{"formula": "2×1 reconstructed Si0.5Ge0.5(100) surface, each dimer atom bearing one H, with O added at a density of 6.5 per square nanometre", "case": "recoil ejection of SiH from the surface, kick along the outward normal to the group SiH as a whole, which has 3 Si-O bonds to the surface and whose Si lies 1.21 Å below the highest atom, 1.22 nm² cell at 0 K, one trajectory after a recoil of 19.42 eV", "xc": "r²SCAN molecular dynamics", "angle of its flight from the normal (as the SiHO comes clear) [degrees]": 42, "kinetic energy of its lateral motion (as the SiHO comes clear) [eV]": 0.75, "kinetic energy of its rotation and vibration (as the SiHO comes clear) [eV]": 2.20, "kinetic energy of the slab (as the SiHO comes clear) [eV]": 4.13, "largest displacement in the slab (as the SiHO comes clear) [Å]": 2.84}
{"formula": "hydroxylated (0001) surface of hexagonal La2O3 with 10.0 OH groups per nm²", "case": "O atom (in C3H7AlO; bonded to C and Al) of the adsorbed product of the step O-H* + O-AlMe(OiPr)* → (O)2Al(OiPr)* + CH4 (earlier: AlMe2(OiPr) monomer binds at O-H and loses Me as CH4), coverage 0.83 per nm²", "xc": "HSE06 ΔSCF on r²SCAN+rVV10 geometries", "remark": "its lab check passed, but had no case like this; one of several forms of this termination; the surface is metastable, as it has a lower form; the product may have lower forms; a little less sure, as it converged slowly", "core-level O 1s binding energy (from the vacuum level of the adsorbate-free surface, calibrated to one measured line) [eV]": 534.95}
{"formula": "Bi monomer on bare InP(110)", "xc": "transition-state theory on r²SCAN+rVV10", "remark": "this method missed its lab check on barriers", "rate per path of hopping in the second easiest direction (25 °C) [s⁻¹]": 1.7e-06, "rate per path of hopping in the second easiest direction (100 °C) [s⁻¹]": 0.0075, "rate per path of hopping in the second easiest direction (250 °C) [s⁻¹]": 110, "rate per path of hopping in the second easiest direction (400 °C) [s⁻¹]": 22000}
{"formula": "bare Ru(0001) surface", "case": "surface Ru atom (bonded to 9 Ru, and to Hf of the adsorbate; level with the adsorbate-free surface's top heavy atom) beside intact adsorbed HfCp2Cl2, coverage 0.99 per nm²", "xc": "r²SCAN ΔSCF on r²SCAN+rVV10 geometries", "remark": "its lab check passed, but had no case like this; partly dissociated, with a bond stretched by over 18%", "core-level Ru 3d5/2 binding-energy shift (relative to the substrate's own line) [eV]": -0.44, "initial-state part of the Ru 3d5/2 shift (relative to the substrate's own line) [eV]": -0.49, "final-state (screening) part of the Ru 3d5/2 shift (relative to the substrate's own line) [eV]": 0.05}
{"formula": "amorphous indium-zinc oxide (1:2 In:Zn)", "case": "O atom (bonded to 1 In and 3 Zn; 3.33 Å from the defect) at interstitial H (charge -1; as H on metal; nearest metals In at 1.9 Å, In at 2.0 Å, Zn at 2.8 Å, In at 2.9 Å and Zn at 3.1 Å)", "xc": "r2SCAN meta-GGA", "remark": "not checked against measurements; a learned potential made the glass; usually not the lowest form at this charge; without the cell's charged background, about 0.2 eV higher per unit of positive charge; with the core hole its sign may differ", "initial-state O 1s binding-energy shift (relative to its element's mean in the defect-free film) [eV]": -0.24, "initial-state O 1s binding-energy shift (relative to the same atom without the defect) [eV]": -0.06}
{"formula": "hydrogen interstitial close to the amorphous Al2O3/amorphous Si3N4 interface", "case": "4.0 Å into the amorphous Si3N4 from interface 2, bonded to 1 N at charge +1, bonded to 1 N at charge -1, Fermi level at the VBM of amorphous Si3N4, against H2 molecules", "xc": "HSE06 hybrid DFT", "remark": "one site in one model; not checked against measurements", "formation energy (charge +1) [eV]": -3.15}
{"formula": "InGaZnO4", "sg": "P2/m", "case": "Sn on Ga's site next to a vacancy of Ga, with its cations ordered, net spin 1 μB at charge -1 and 0 μB at charge -2", "xc": "HSE06 + one-dimensional multiphonon theory", "remark": "one charge is never the lowest (negative U); the carrier changes its orbital on the way; such values missed their lab check badly, and real capture can be far faster", "direct multiphonon capture cross-section at 300 K (electron capture at charge -1) [cm²]": 8.1e-19, "direct multiphonon capture cross-section at 150 K (electron capture at charge -1) [cm²]": 1.5e-19, "direct multiphonon capture cross-section at 450 K (electron capture at charge -1) [cm²]": 1.8e-18, "direct multiphonon capture coefficient at 300 K (electron capture at charge -1) [cm³/s]": 1.9e-11, "activation energy of the capture cross-section near 300 K (electron capture at charge -1) [eV]": 0.06}
{"formula": "HfZrO4", "sg": "Pc, no. 7", "case": "C replacing O (CO), on the O site with 2 Hf + 2 Zr neighbours at a mean 2.19 Å, net spin 0 μB at charge +4 and 1 μB at charge +3, in a metastable form at charge +4", "xc": "HSE06 + one-dimensional multiphonon theory", "remark": "it has rearranged away from the named sites; the host also self-traps holes; the repulsion is overstated; depends on where the coupling is taken; such values missed their lab check badly, and real capture can be far faster", "direct multiphonon capture cross-section at 300 K (hole capture at charge +3) [cm²]": 1.2e-20, "direct multiphonon capture cross-section at 150 K (hole capture at charge +3) [cm²]": 1.5e-22, "direct multiphonon capture cross-section at 450 K (hole capture at charge +3) [cm²]": 1.6e-19, "direct multiphonon capture coefficient at 300 K (hole capture at charge +3) [cm³/s]": 9.1e-14, "activation energy of the capture cross-section near 300 K (hole capture at charge +3) [eV]": 0.17}
{"formula": "layer of atomic F on the N-terminated ε-TaN(10-11) surface", "case": "4.8 F atoms/nm²", "xc": "r²SCAN+rVV10 on rescaled rev-vdW-DF2 geometries", "remark": "the same calculation in rev-vdW-DF2 missed its lab check on pure metals", "mean adsorption energy per F atom (F taken from gaseous HF minus ½ H2, negative if exothermic) [eV]": -2.44}
{"formula": "a shorted capacitor of polar (Pca21) Hf0.5Zr0.5O2 (001) between Ti-ended TiN(111) electrodes", "case": "8 cation planes thick, ordered alloy, rock-salt TiN strained to fit the film, abrupt single-domain model, polarization counted from cubic fluorite, with La in place of all the outermost cations and 1/2 O removed for each outermost cation at its top interface", "xc": "r²SCAN+rVV10", "remark": "not checked against measurements; sensitive to spin; such voltages were far off in lab checks, mostly with the wrong sign", "built-in voltage (top electron barrier minus bottom, at zero displacement field) [V]": 0.87}
{"formula": "P21/c monoclinic phase of Hf0.5Zr0.5O2 with Ca dopants on 3.12% of cation sites and Ta co-dopants on 6.25%", "case": "stress-free, one quasi-random Zr15Hf14Ta2CaO64 cell", "xc": "HSE06 on r²SCAN+rVV10 geometries", "remark": "not checked against measurements", "calculated band gap (counting any defect levels) [eV]": 5.2}
{"formula": "wurtzite GaN", "case": "P replacing N neighboring Mg replacing Ga (PN–MgGa), charge 0, spin 1/2, about C3v symmetry, nucleus: Ga with 4 N at 1.94 to 1.95 Å, 4.6 Å from the atom with the most spin, mean of 6 alike", "xc": "HSE06 hybrid DFT", "quadrupole coupling eQVzz/h of ⁶⁹Ga [MHz]": 2.71, "field-gradient asymmetry η": 0.21, "net spin on the atom (in its Voronoi cell) [electrons]": 0.001, "net d spin on the atom (in its PAW sphere) [electrons]": 0.001}
{"formula": "bare Co(0001) surface", "case": "W atom (in Cl4W; bonded to 4 Cl, and to 4 Co of the surface) of the adsorbed product of the step WCl5 → WCl4* + Cl*, coverage 1.19 per nm²", "xc": "r²SCAN on r²SCAN+rVV10 geometries", "remark": "the program warned about the relaxation's electronic state; the product may have lower forms", "Bader charge of W (ground state) [e]": 1.49, "local spin moment of W (ground state) [μB]": -1.01}
{"formula": "SF4 adsorbed on bare monoclinic HfO2(-111)", "case": "coverage 0.76 per nm², reacted: split into SF3 (on Hf and O) and F (on Hf), 1 S-F bond opened", "xc": "HSE06-D3//r²SCAN+rVV10", "remark": "not checked against measurements; other products may be lower", "reactive adsorption energy from the gas (negative if exothermic) [eV]": -2.86}
{"formula": "sinoite (Si2N2O)", "case": "Cr replacing Si (CrSi), charge -1, spin 3/2, about C1 symmetry, nucleus: Si with 1 O at 1.63 Å and 3 N at 1.67 to 1.74 Å, 3.06 Å from the atom with the most spin", "xc": "HSE06 hybrid DFT", "remark": "the isotropic part lacks core polarization", "isotropic ²⁹Si hyperfine coupling a [MHz]": -7.50, "axial ²⁹Si hyperfine coupling b (A∥ = a + 2b) [MHz]": -0.79}
{"formula": "AlCl4 on the (001) face of Al/Cu-terminated η2-CuAl in the b < c < a setting", "xc": "r²SCAN+rVV10//rev-vdW-DF2", "remark": "the same calculation in rev-vdW-DF2 missed its lab check; some starts fell apart, so it may be short-lived", "formation energy (against Al(s), HCl(g) and H2(g)) [eV]": -7.00}
{"formula": "Pd substituting for one Ni atom at a depth of 1.4 Å in Al-terminated NiAl(100)", "xc": "rev-vdW-DF2", "remark": "this method missed its lab check on pure metals", "segregation energy (from the like site 4.3 Å deep, negative if this site is favored) [eV]": -0.02}
{"formula": "amorphous-phase In2O3", "case": "O atom (bonded to 4 In; 1.70 Å from the defect) at an O vacancy (charge +2; the missing O was bonded to 3 In; nearest metals In at 2.0 Å, In at 2.1 Å, In at 2.2 Å, In at 3.4 Å and In at 3.6 Å)", "xc": "LAK on r²SCAN geometries", "remark": "such values missed their lab check; a learned potential made the glass", "quadrupole coupling C_Q of ¹⁷O [MHz]": -2.56}
{"formula": "alpha-quartz SiO2", "case": "F interstitial defect neighboring S replacing O (F_i–S_O), charge 0, spin 1/2, about C1 symmetry, nucleus: Si with 3 O at 1.60 to 1.61 Å and 1 S at 2.09 Å, 2.09 Å from the atom with the most spin", "xc": "HSE06 hybrid DFT", "net spin on the atom (in its Voronoi cell) [electrons]": 0.009, "net s spin on the atom (in its PAW sphere) [electrons]": -0.003, "net p spin on the atom (in its PAW sphere) [electrons]": -0.005, "net d spin on the atom (in its PAW sphere) [electrons]": 0.002}
{"formula": "VSi2", "sg": "P6222", "case": "S migration by the interstitial mechanism, on the way S takes a site of Si and pushes that atom out", "xc": "PBEsol on rescaled r²SCAN geometries", "remark": "not checked against measurements; an unconverged hop may be higher; reaching this path from the most stable site may cost more; by separate channels that join only at a higher energy", "migration barrier for diffusion within the (001) plane (without zero-point energy) [eV]": 0.42, "migration barrier for diffusion within the (001) plane (with zero-point energy from r2SCAN) [eV]": 0.41}
{"formula": "Cl/AlN(10-10) with 13.0 Cl atoms nm⁻² adsorbed on the originally clean surface", "case": "0.93 nm² cell", "xc": "HSE06//r²SCAN+rVV10", "remark": "a rebuilt layer, which a real surface needn't reach", "highest occupied level of the slab's upper half (relative to vacuum) [eV]": -8.24, "lowest unoccupied level of the slab's upper half (relative to vacuum) [eV]": -4.54}
{"formula": "amorphous gallium-zinc oxide (5:1 Ga:Zn)", "case": "Ga atom (bonded to 5 O; to 6 O without the defect; 3.87 Å from the defect) at an O vacancy holding two H (charge +2; as one H on metal and a hydroxyl; the missing O was bonded to 3 Ga; nearest metals Ga at 1.8 Å, Ga at 1.8 Å, Ga at 2.5 Å, Ga at 3.3 Å and Ga at 3.4 Å)", "xc": "r2SCAN meta-GGA", "remark": "not checked against measurements; a learned potential made the glass; without the cell's charged background, about 0.2 eV higher per unit of positive charge; with the core hole its sign may differ", "initial-state Ga 1s binding-energy shift (relative to its element's mean in the defect-free film) [eV]": 0.56, "initial-state Ga 1s binding-energy shift (relative to the same atom without the defect) [eV]": 0.29}
{"formula": "C", "sg": "Fd-3m, no. 227", "case": "Co at a substitutional site (CoC), net spin 2 μB at charge -1 and 3 μB at charge -2", "xc": "r2SCAN meta-GGA", "remark": "such values missed their lab check", "relaxation energy (charge -1, from the geometry of charge -2) [eV]": 0.18, "Huang Rhys factor (charge -1, from the geometry of charge -2)": 3.4, "effective phonon energy (charge -1, along the -1/-2 configuration coordinate) [meV]": 53, "relaxation energy (charge -2, from the geometry of charge -1) [eV]": 0.19, "Huang Rhys factor (charge -2, from the geometry of charge -1)": 3.6, "effective phonon energy (charge -2, along the -1/-2 configuration coordinate) [meV]": 53}
{"formula": "the reaction AlH3(N(CH3)3)* → AlH2(N(CH3)3)* + H* on Ir(111) precovered with 1.9 hfac per nm²", "case": "1.61 nm² cell, hfac: hexafluoroacetylacetonate", "xc": "harmonic transition-state theory on RPBE//rev-vdW-DF2", "remark": "it may split as it lands; may be too fast, as any rise to the separated fragments isn't counted", "log10 of the forward rate constant in s⁻¹ (200 °C)": 12.1, "log10 of the forward rate constant in s⁻¹ (300 °C)": 12.3, "log10 of the forward rate constant in s⁻¹ (400 °C)": 12.5}